Relaxed structures from a DFT study of these cases:
- an O vacancy with added 2 H near the interface of orthorhombic HfO2(100) on amorphous SiO2
- an O vacancy near the interface of orthorhombic HfO2(100) on amorphous SiO2

They can include metastable forms and reference structures, such as a clean host or a free molecule. Learned potentials proposed many of the starting structures, and made any amorphous part.

A periodic cell (H2Hf50O173Si37, charge +1, net moment 1 μB), relaxed in r2SCAN:
262
Lattice="11.2608 0 0 0.0512 11.2991 0 0 0 25.829" pbc="T T T"
O 2.814 6.001 0.036
O 11.146 10.233 0.038
O 6.712 1.105 0.139
O 4.684 7.794 0.21
O 9.273 1.933 0.308
O 0.338 6.762 0.274
O 7.133 8.832 0.28
O 4.844 4.216 0.436
O 2.443 10.86 0.356
Hf 2.411 1.865 0.965
Hf 9.057 4.138 0.96
Hf 1.054 4.952 0.967
Hf 4.575 5.982 1.23
Hf 11.271 8.572 1.171
Hf 5.872 2.846 1.349
Hf 6.835 10.739 1.264
Hf 10.438 0.634 1.441
Hf 8.188 7.412 1.385
Hf 3.638 9.533 1.375
O 8.774 10.717 1.724
O 4.237 1.611 1.796
O 6.504 6.246 1.838
O 1.938 8.437 1.753
O 10.854 3.715 1.863
O 2.015 3.43 2.438
O 7.673 3.36 2.417
O 0.973 1.113 2.467
O 9.898 7.934 2.532
O 5.374 10.123 2.479
O 3.21 5.613 2.598
O 8.831 5.637 2.571
O 6.496 1.07 2.713
O 4.176 7.945 2.728
O 11.021 10.211 2.67
O 0.719 6.174 2.912
O 7.502 8.65 3.005
O 3.056 10.715 3.041
O 9.785 1.637 3.121
O 5.301 3.993 3.058
Hf 0.274 2.879 3.633
Hf 7.025 5.138 3.642
Hf 2.417 7.327 3.617
Hf 4.678 0.61 3.676
Hf 9.256 9.692 3.711
Hf 7.949 1.859 4.022
Hf 3.434 4.11 4.005
Hf 10.262 6.327 4.014
Hf 5.68 8.593 4.03
Hf 1.256 10.892 4.01
O 3.485 2.016 4.461
O 10.311 4.264 4.511
O 5.824 6.537 4.49
O 1.272 8.793 4.463
O 8.07 11.092 4.514
O 0.513 1.337 5.044
O 9.547 8.123 5.042
O 7.285 3.61 5.051
O 2.757 5.857 5.079
O 5.055 10.373 5.05
O 1.681 3.59 5.217
O 8.452 5.853 5.205
O 6.144 1.349 5.278
O 3.957 8.097 5.291
O 10.708 10.385 5.254
O 4.653 4.294 5.721
O 0.195 6.562 5.703
O 6.942 8.844 5.715
O 2.464 11.094 5.727
O 9.133 2.06 5.763
Hf 2.311 1.853 6.292
Hf 9.08 4.123 6.294
Hf 4.574 6.369 6.296
Hf 0.09 8.648 6.273
Hf 6.843 10.917 6.295
Hf 10.341 0.677 6.63
Hf 8.109 7.444 6.608
Hf 3.655 9.694 6.634
Hf 5.85 2.93 6.663
Hf 1.369 5.17 6.657
O 6.422 6.245 7.111
O 1.926 8.56 7.119
O 8.668 10.822 7.139
O 4.124 1.783 7.184
O 10.909 4.006 7.168
O 0.86 1.188 7.625
O 9.892 7.979 7.626
O 7.633 3.474 7.705
O 3.154 5.697 7.669
O 5.421 10.252 7.667
O 8.775 5.711 7.835
O 11.014 10.235 7.837
O 6.509 1.216 7.914
O 1.998 3.435 7.919
O 4.28 7.996 7.87
O 0.78 6.297 8.339
O 7.526 8.554 8.345
O 9.763 1.781 8.421
O 5.264 3.994 8.41
O 3.075 10.821 8.39
Hf 0.206 2.929 8.948
Hf 6.957 5.245 8.914
Hf 2.511 7.47 8.878
Hf 9.189 9.766 8.893
Hf 4.747 0.685 8.965
Hf 10.193 6.471 9.186
Hf 1.232 10.874 9.183
Hf 7.923 1.94 9.331
Hf 3.448 4.064 9.338
Hf 5.704 8.73 9.305
O 1.217 8.813 9.646
O 5.711 6.626 9.678
O 8.094 11.214 9.823
O 10.348 4.399 9.854
O 3.521 1.993 9.967
O 0.599 1.311 10.177
O 2.747 5.866 10.22
O 9.594 8.205 10.226
O 5.135 10.484 10.272
O 7.318 3.738 10.386
O 8.422 5.996 10.4
O 10.644 10.448 10.403
O 3.889 8.225 10.523
O 6.164 1.511 10.586
O 1.652 3.577 10.618
O 4.676 4.34 11.021
O 0.051 6.632 10.999
O 6.994 8.949 10.973
O 9.163 2.22 11.122
O 2.233 10.889 11.13
Hf 4.485 6.444 11.417
Hf 0.17 8.72 11.442
Hf 9.046 4.285 11.492
Hf 2.188 1.648 11.568
Hf 6.784 10.973 11.639
Hf 10.167 0.549 11.783
Hf 1.256 5.295 11.773
Hf 8.25 7.585 11.851
Hf 5.916 3.075 12.069
O 6.402 6.378 12.147
O 1.865 8.293 12.284
Hf 3.38 9.576 12.306
H 0.526 1.362 12.503
O 10.846 3.966 12.521
O 8.545 11.112 12.476
O 3.053 5.79 12.766
O 3.51 0.96 12.938
O 9.914 8.259 12.871
O 8.809 5.821 12.991
O 11.056 10.388 13.025
O 6.136 1.295 13.091
O 5.252 10.365 13.077
O 7.478 3.821 13.181
O 4.634 7.75 13.15
O 1.85 3.232 13.311
O 4.523 3.39 13.526
Si 6.116 7.239 13.565
O 7.319 8.27 13.558
O 0.858 5.92 13.679
Si 4.856 0.523 13.76
Si 0.249 3.43 13.905
Si 7.818 5.155 14.123
Si 10.383 9.305 14.052
O 2.765 9.874 14.196
Si 2.348 6.133 14.25
O 10.82 2.036 14.401
Si 3.171 3.48 14.366
O 6.489 6.008 14.605
O 0.376 8.668 14.831
H 0.265 4.24 15.086
O 2.902 4.879 15.121
O 2.629 7.423 15.146
Si 1.95 8.899 15.178
O 9.243 9.62 15.159
O 4.824 0.697 15.386
O 2.877 2.326 15.466
O 8.688 4.912 15.463
O 0.303 0.09 15.977
Si 10.875 1.534 15.957
Si 4.125 1.822 16.353
O 9.416 7.307 16.379
O 9.346 1.43 16.46
O 5.029 3.177 16.526
Si 9.194 8.899 16.627
Si 9.365 5.733 16.706
O 1.865 9.436 16.728
O 0.425 2.572 16.917
O 10.786 5.022 17.015
Si 0.593 10.326 17.187
O 7.469 3.064 17.267
O 7.774 9.141 17.422
O 10.463 9.501 17.46
Si 6.026 3.594 17.727
Si 8.635 2.086 17.753
O 3.71 1.37 17.862
Si 11.065 3.695 17.917
O 6.087 5.166 18.13
O 8.626 5.521 18.112
O 9.746 2.971 18.546
O 0.924 11.178 18.527
O 8.005 0.902 18.635
Si 7.052 8.888 18.878
O 5.572 2.765 19.039
Si 7.33 5.79 19.002
O 0.756 4.142 19.136
O 5.428 9.004 19.125
Si 4.285 1.835 19.325
O 7.325 7.362 19.292
O 1.188 6.779 19.579
O 7.713 9.929 19.927
Si 8.399 0.063 19.951
Si 0.315 10.844 19.989
O 10.023 11.165 20.023
O 4.772 0.535 20.129
Si 1.081 5.284 20.215
O 0.525 9.268 20.195
O 3.049 8.55 20.322
O 3.312 2.629 20.37
O 7.449 5.032 20.42
Si 1.518 8.065 20.522
Si 4.645 8.712 20.533
O 2.507 5.01 20.91
O 0.954 0.431 21.135
O 7.993 0.933 21.228
O 5.014 4.45 21.168
O 5.221 7.397 21.291
Si 3.537 3.888 21.399
O 11.268 5.357 21.451
Si 4.678 0.134 21.697
Si 6.528 4.615 21.676
O 4.939 9.845 21.657
O 1.133 7.651 22.057
O 3.257 0.465 22.334
O 7.08 3.228 22.263
Si 7.216 1.638 22.416
Si 1.683 0.662 22.537
O 5.777 0.923 22.578
Si 0.367 6.348 22.689
O 6.496 5.767 22.832
Si 5.438 6.994 22.839
O 3.405 3.625 23.006
O 1.383 2.133 23.154
O 4.017 6.558 23.488
O 10.34 6.647 23.612
O 1.522 5.742 23.664
O 1.249 10.874 23.655
O 8.108 1.435 23.762
O 6.007 8.218 23.763
Si 2.519 2.835 24.119
Si 2.68 6.621 24.378
O 2.23 8.19 24.712
O 3.319 1.73 24.967
Si 10.131 6.423 25.224
Si 1.133 11.07 25.236
Si 7.911 1.95 25.253
Si 5.736 8.739 25.255
O 1.886 3.565 25.5
O 10.619 4.771 25.516
O 7.404 3.446 25.615
O 5.148 10.193 25.693
O 0.601 1.239 25.773
O 8.586 5.901 25.795
O 9.644 7.987 25.802

A periodic cell (H2Hf50O173Si37, charge +1, net moment 1 μB), relaxed in r2SCAN:
262
Lattice="11.2608 0 0 0.0512 11.2991 0 0 0 25.829" pbc="T T T"
O 11.161 10.239 0.031
O 6.709 1.09 0.128
O 2.868 6.023 0.137
O 4.928 7.661 0.217
O 9.277 1.915 0.299
O 0.348 6.775 0.297
O 7.239 8.859 0.277
O 4.861 4.156 0.408
O 2.451 10.932 0.381
Hf 2.406 1.855 0.938
Hf 9.076 4.122 0.947
Hf 1.093 4.971 0.949
Hf 3.546 9.305 1.075
Hf 11.251 8.584 1.173
Hf 5.882 2.804 1.339
Hf 4.613 5.886 1.276
Hf 6.807 10.708 1.25
Hf 10.431 0.624 1.435
Hf 8.198 7.39 1.396
O 8.759 10.718 1.748
O 4.226 1.609 1.777
O 10.869 3.703 1.842
O 6.551 6.198 1.864
O 1.853 8.432 1.878
O 7.671 3.334 2.408
O 2.022 3.406 2.429
O 5.318 10.068 2.391
O 0.953 1.106 2.452
O 9.892 7.917 2.542
O 3.207 5.582 2.644
O 8.859 5.601 2.575
O 4.152 7.896 2.647
O 6.469 1.031 2.714
O 11.003 10.202 2.672
O 0.718 6.128 2.94
O 5.29 4.008 3.026
O 7.484 8.635 3
O 3.019 10.687 3.029
O 9.772 1.633 3.118
Hf 4.597 0.531 3.594
Hf 0.268 2.857 3.607
Hf 7.03 5.115 3.632
Hf 2.415 7.316 3.604
Hf 9.239 9.677 3.701
Hf 7.923 1.825 4.006
Hf 3.423 4.077 4.006
Hf 10.267 6.298 4.009
Hf 5.635 8.577 3.956
Hf 1.264 10.853 3.976
O 3.48 1.977 4.46
O 10.302 4.236 4.518
O 5.801 6.513 4.475
O 1.249 8.765 4.502
O 8.061 11.069 4.518
O 0.507 1.307 5.03
O 7.272 3.575 5.044
O 9.531 8.096 5.043
O 5.044 10.338 5.014
O 2.738 5.826 5.104
O 1.67 3.56 5.218
O 8.432 5.827 5.206
O 6.144 1.316 5.296
O 3.928 8.073 5.252
O 10.675 10.359 5.255
O 4.652 4.268 5.721
O 0.166 6.529 5.731
O 6.913 8.809 5.693
O 2.449 11.065 5.733
O 9.122 2.035 5.761
Hf 2.296 1.817 6.265
Hf 9.07 4.092 6.272
Hf 4.559 6.342 6.262
Hf 0.071 8.624 6.258
Hf 6.822 10.878 6.264
Hf 10.329 0.647 6.599
Hf 5.844 2.888 6.64
Hf 1.361 5.141 6.645
Hf 8.085 7.424 6.58
Hf 3.638 9.662 6.604
O 6.4 6.222 7.114
O 1.911 8.53 7.129
O 8.646 10.801 7.141
O 4.1 1.773 7.195
O 10.89 3.978 7.172
O 0.837 1.163 7.62
O 9.861 7.96 7.629
O 5.389 10.231 7.642
O 7.617 3.45 7.702
O 3.148 5.665 7.672
O 8.758 5.686 7.835
O 11.005 10.207 7.832
O 6.485 1.189 7.928
O 1.976 3.408 7.922
O 4.266 7.969 7.86
O 7.498 8.542 8.342
O 9.74 1.753 8.425
O 5.258 3.962 8.423
O 0.767 6.272 8.353
O 3.054 10.791 8.391
Hf 4.712 0.664 8.948
Hf 0.174 2.894 8.921
Hf 6.941 5.221 8.894
Hf 2.493 7.442 8.853
Hf 9.171 9.747 8.868
Hf 10.168 6.448 9.166
Hf 1.214 10.851 9.168
Hf 7.894 1.924 9.313
Hf 3.442 4.022 9.301
Hf 5.684 8.708 9.278
O 5.687 6.6 9.689
O 1.218 8.79 9.667
O 8.101 11.203 9.843
O 10.338 4.379 9.852
O 3.487 1.963 9.984
O 0.578 1.278 10.18
O 2.733 5.825 10.211
O 9.572 8.178 10.224
O 5.133 10.455 10.241
O 7.296 3.723 10.391
O 8.402 5.975 10.403
O 10.63 10.415 10.38
O 3.856 8.188 10.544
O 6.144 1.488 10.585
O 1.618 3.551 10.607
O 4.633 4.313 11.039
O 0.029 6.6 11.019
O 6.964 8.925 10.975
O 9.147 2.223 11.126
O 2.23 10.873 11.168
Hf 4.472 6.403 11.405
Hf 0.128 8.699 11.421
Hf 9.048 4.271 11.486
Hf 2.139 1.629 11.587
Hf 6.754 10.955 11.623
Hf 10.121 0.531 11.731
Hf 1.257 5.24 11.691
Hf 8.215 7.568 11.832
Hf 5.916 3.053 12.046
O 6.378 6.352 12.158
O 1.782 8.254 12.342
Hf 3.329 9.501 12.297
H 0.435 1.386 12.535
O 10.851 4.044 12.52
O 8.513 11.101 12.477
O 2.935 5.858 12.761
O 9.874 8.244 12.865
O 3.471 1.064 12.989
O 8.788 5.817 13.006
O 5.16 10.371 13.041
O 11.015 10.388 13.001
O 6.11 1.273 13.085
O 7.473 3.799 13.191
O 4.592 7.702 13.176
O 1.876 3.344 13.339
O 4.586 3.436 13.547
Si 6.087 7.222 13.569
O 7.281 8.259 13.557
Si 4.813 0.527 13.749
O 0.825 5.617 13.871
Si 0.321 3.848 13.984
Si 10.321 9.321 14.018
Si 7.775 5.146 14.102
O 2.73 9.851 14.2
Si 2.361 6.099 14.294
Si 3.224 3.487 14.358
O 10.961 2.398 14.513
O 6.46 5.995 14.616
O 0.297 8.693 14.843
O 3.025 4.901 15.143
O 9.171 9.628 15.12
O 2.488 7.41 15.177
Si 1.874 8.923 15.182
O 4.812 0.681 15.382
O 2.911 2.364 15.486
O 8.646 4.952 15.477
O 0.37 0.202 15.891
H 11.181 4.654 15.94
Si 11.004 1.675 15.951
Si 4.153 1.82 16.359
O 9.42 7.346 16.439
O 9.474 1.519 16.451
O 5.1 3.148 16.54
Si 9.157 8.966 16.607
Si 9.284 5.782 16.701
O 1.795 9.492 16.725
O 10.785 4.952 16.883
O 0.545 2.639 17.022
Si 0.553 10.447 17.137
O 7.538 3.026 17.296
O 7.74 9.164 17.402
O 10.408 9.64 17.399
Si 6.089 3.547 17.749
Si 8.706 2.048 17.759
O 3.729 1.376 17.868
Si 11.099 3.658 18.041
O 6.201 5.122 18.143
O 8.758 5.473 18.172
O 0.751 0.081 18.446
O 8.13 0.816 18.596
O 9.778 2.951 18.614
Si 7.074 8.872 18.88
Si 7.413 5.761 19.041
O 5.625 2.714 19.051
O 0.698 4.293 19.201
O 7.409 7.341 19.231
O 5.464 8.961 19.16
Si 4.309 1.816 19.339
O 1.244 6.841 19.604
O 0.671 9.36 19.928
O 7.766 9.891 19.925
Si 0.354 10.926 19.94
Si 8.442 0.026 19.973
O 4.762 0.501 20.133
O 10.057 11.137 20.159
Si 1.164 5.383 20.302
O 3.344 2.635 20.368
O 3.112 8.571 20.399
O 7.524 5.049 20.472
Si 1.552 8.167 20.498
Si 4.709 8.695 20.594
O 2.634 5.054 20.836
O 1.043 0.456 21.09
O 7.955 0.937 21.185
O 5.098 4.39 21.158
O 5.278 7.369 21.328
Si 3.597 3.9 21.392
O 0.188 5.449 21.596
Si 4.708 0.122 21.715
Si 6.586 4.604 21.719
O 5.048 9.845 21.685
O 0.985 7.901 21.994
O 7.178 3.229 22.284
O 3.285 0.415 22.354
Si 7.241 1.634 22.421
Si 1.716 0.668 22.533
O 5.776 0.978 22.569
Si 0.429 6.574 22.765
O 6.502 5.728 22.881
Si 5.488 6.997 22.897
O 3.401 3.692 22.992
O 1.427 2.153 23.109
O 4.08 6.704 23.614
O 10.338 6.712 23.63
O 1.233 10.9 23.639
O 6.195 8.205 23.737
O 8.126 1.382 23.758
O 1.615 6.218 23.787
Si 2.537 2.867 24.102
Si 2.807 6.963 24.62
O 3.333 1.754 24.938
O 2.637 8.49 25.125
Si 7.917 1.924 25.245
Si 10.144 6.428 25.234
Si 5.871 8.689 25.228
Si 1.146 11.079 25.229
O 1.884 3.592 25.46
O 10.641 4.783 25.5
O 7.423 3.426 25.592
O 5.197 10.115 25.599
O 0.592 1.25 25.749
O 8.598 5.89 25.797
O 9.646 7.979 25.814

A periodic cell (H2Hf50O173Si37, charge +2), relaxed in r2SCAN:
262
Lattice="11.2608 0 0 0.0512 11.2991 0 0 0 25.829" pbc="T T T"
O 11.152 10.255 0.02
O 6.703 1.108 0.119
O 2.861 6.04 0.131
O 4.924 7.678 0.211
O 9.272 1.932 0.301
O 0.339 6.782 0.296
O 7.235 8.87 0.276
O 4.853 4.166 0.406
O 2.441 10.943 0.372
Hf 2.406 1.863 0.926
Hf 9.074 4.133 0.937
Hf 1.089 4.977 0.924
Hf 3.541 9.317 1.056
Hf 11.248 8.597 1.157
Hf 6.803 10.723 1.231
Hf 5.88 2.815 1.327
Hf 4.609 5.902 1.258
Hf 10.429 0.634 1.419
Hf 8.196 7.401 1.388
O 8.755 10.726 1.74
O 4.225 1.619 1.771
O 10.867 3.721 1.837
O 6.545 6.207 1.862
O 1.849 8.443 1.872
O 0.949 1.118 2.442
O 7.669 3.347 2.402
O 2.022 3.418 2.424
O 5.322 10.081 2.383
O 9.893 7.927 2.533
O 3.216 5.595 2.639
O 8.856 5.612 2.576
O 4.15 7.909 2.638
O 6.471 1.044 2.7
O 11.003 10.211 2.657
O 0.72 6.139 2.944
O 5.291 4.006 3.031
O 7.484 8.634 3.001
O 3.019 10.699 3.018
O 9.772 1.644 3.11
Hf 4.599 0.54 3.574
Hf 0.268 2.868 3.589
Hf 7.025 5.123 3.619
Hf 2.41 7.324 3.585
Hf 9.234 9.687 3.678
Hf 5.631 8.583 3.937
Hf 7.924 1.836 3.984
Hf 3.42 4.086 3.989
Hf 10.265 6.308 3.997
Hf 1.264 10.864 3.954
O 3.477 1.983 4.453
O 10.305 4.246 4.521
O 5.801 6.519 4.48
O 1.25 8.773 4.496
O 8.056 11.08 4.503
O 0.51 1.315 5.018
O 7.275 3.583 5.039
O 9.53 8.105 5.033
O 5.04 10.343 5.001
O 2.735 5.834 5.098
O 1.664 3.572 5.211
O 8.427 5.835 5.209
O 3.928 8.077 5.249
O 10.668 10.37 5.228
O 6.134 1.327 5.276
O 4.649 4.273 5.724
O 0.157 6.536 5.744
O 6.909 8.817 5.684
O 2.445 11.068 5.725
O 9.121 2.047 5.753
Hf 2.304 1.824 6.237
Hf 4.551 6.345 6.246
Hf 0.067 8.636 6.227
Hf 6.817 10.884 6.235
Hf 9.076 4.1 6.256
Hf 10.327 0.651 6.563
Hf 5.855 2.893 6.612
Hf 1.36 5.148 6.635
Hf 8.07 7.433 6.559
Hf 3.638 9.666 6.583
O 6.387 6.232 7.13
O 1.907 8.529 7.122
O 8.637 10.815 7.116
O 4.104 1.79 7.195
O 10.885 3.991 7.194
O 0.833 1.17 7.6
O 9.847 7.979 7.612
O 5.388 10.234 7.627
O 7.622 3.459 7.695
O 3.143 5.669 7.665
O 8.757 5.689 7.841
O 10.997 10.211 7.794
O 6.497 1.193 7.898
O 1.994 3.398 7.888
O 4.259 7.979 7.874
O 7.473 8.54 8.341
O 9.745 1.76 8.418
O 5.285 3.955 8.432
O 0.769 6.266 8.394
O 3.056 10.792 8.375
Hf 2.483 7.463 8.836
Hf 9.154 9.765 8.837
Hf 4.729 0.643 8.907
Hf 0.202 2.866 8.885
Hf 6.938 5.231 8.881
Hf 10.134 6.525 9.141
Hf 1.204 10.839 9.121
Hf 7.895 1.921 9.275
Hf 3.472 3.979 9.265
Hf 5.669 8.694 9.292
O 1.187 8.79 9.641
O 5.658 6.583 9.734
O 8.09 11.205 9.827
O 3.532 1.926 9.992
O 10.531 4.459 9.963
O 0.594 1.254 10.161
O 2.758 5.804 10.184
O 9.489 8.224 10.206
O 5.127 10.456 10.232
O 10.609 10.439 10.336
O 7.333 3.727 10.381
O 8.421 5.964 10.391
O 1.661 3.463 10.504
O 6.174 1.489 10.557
O 3.849 8.178 10.611
O 11.194 6.716 11.002
O 6.921 8.896 11.007
O 9.215 2.271 11.094
O 4.602 4.276 11.075
O 2.181 10.852 11.123
Hf 1.106 5.214 11.322
Hf 4.437 6.353 11.419
Hf 0.082 8.759 11.404
Hf 2.174 1.572 11.544
Hf 9.065 4.29 11.476
Hf 6.741 10.929 11.608
Hf 10.106 0.545 11.692
Hf 8.165 7.545 11.854
Hf 5.982 3.009 12.009
O 6.371 6.228 12.149
O 1.729 8.364 12.319
Hf 3.276 9.556 12.31
O 8.504 11.127 12.447
H 0.397 1.5 12.506
O 10.979 4.178 12.566
O 2.278 5.847 12.829
O 9.808 8.304 12.845
O 3.439 0.82 12.966
O 6.085 1.191 13.032
O 8.82 5.781 12.997
O 10.986 10.441 12.994
O 5.204 10.249 13.066
O 7.592 3.704 13.172
O 2.001 3.212 13.326
O 4.504 7.35 13.287
O 4.66 3.253 13.497
Si 6.058 7.004 13.609
O 7.198 8.109 13.595
Si 4.825 0.418 13.747
Si 0.5 3.68 13.875
Si 10.268 9.372 14.001
Si 7.874 5.042 14.116
Si 3.352 3.429 14.348
O 2.769 9.699 14.27
Si 2.219 5.926 14.458
O 10.988 2.532 14.644
O 6.516 5.793 14.633
O 0.801 5.022 14.809
O 0.234 8.722 14.817
O 3.346 4.913 14.991
O 9.11 9.667 15.094
Si 1.808 8.845 15.217
O 2.25 7.269 15.287
O 4.813 0.632 15.372
O 2.952 2.368 15.501
O 8.793 4.916 15.464
O 0.407 0.253 15.902
Si 11.05 1.722 16.046
H 0.172 5.053 16.147
Si 4.185 1.773 16.37
O 9.387 7.375 16.41
O 9.519 1.556 16.504
O 5.147 3.091 16.521
Si 9.105 8.997 16.582
Si 9.309 5.812 16.709
O 1.723 9.457 16.741
O 10.84 5.076 17
O 0.592 2.712 17.077
Si 0.518 10.461 17.137
O 7.565 3.054 17.309
O 7.69 9.188 17.374
O 10.351 9.688 17.366
Si 6.098 3.539 17.747
Si 8.734 2.095 17.802
O 3.743 1.351 17.875
Si 11.132 3.726 18.094
O 6.167 5.117 18.132
O 8.717 5.493 18.145
O 0.706 0.104 18.44
O 8.164 0.856 18.626
O 9.799 3.022 18.639
Si 7.044 8.895 18.863
O 5.633 2.703 19.043
Si 7.377 5.778 19.02
O 7.361 7.357 19.194
O 5.443 9.007 19.171
Si 4.314 1.816 19.348
O 0.758 4.304 19.255
O 1.292 6.863 19.623
O 0.671 9.372 19.899
O 7.777 9.895 19.896
Si 0.349 10.936 19.945
Si 8.447 0.028 19.987
O 4.764 0.512 20.155
O 10.058 11.141 20.207
Si 1.206 5.415 20.339
O 3.345 2.654 20.36
O 3.112 8.638 20.445
O 7.521 5.076 20.452
Si 1.559 8.203 20.51
Si 4.713 8.736 20.617
O 2.671 5.087 20.882
O 1.068 0.464 21.074
O 7.929 0.916 21.2
O 5.123 4.372 21.155
O 5.273 7.391 21.326
Si 3.619 3.904 21.399
O 0.2 5.482 21.605
Si 4.72 0.144 21.739
Si 6.607 4.615 21.71
O 5.088 9.872 21.713
O 0.967 7.946 21.999
O 7.227 3.25 22.271
O 3.29 0.415 22.372
Si 7.244 1.655 22.425
Si 1.722 0.677 22.526
O 5.765 1.036 22.588
Si 0.422 6.613 22.766
O 6.506 5.74 22.871
Si 5.492 7.007 22.89
O 3.428 3.689 22.998
O 1.436 2.164 23.1
O 4.085 6.715 23.614
O 10.329 6.736 23.628
O 1.222 10.912 23.628
O 6.204 8.21 23.734
O 8.133 1.394 23.758
O 1.609 6.25 23.785
Si 2.546 2.871 24.094
Si 2.809 6.981 24.611
O 3.334 1.759 24.939
O 2.636 8.507 25.121
Si 7.916 1.94 25.239
Si 10.136 6.441 25.227
Si 5.872 8.7 25.218
Si 1.139 11.093 25.215
O 1.886 3.601 25.45
O 10.635 4.792 25.486
O 7.419 3.441 25.588
O 5.197 10.128 25.588
O 0.587 1.264 25.741
O 8.594 5.901 25.795
O 9.64 7.992 25.809
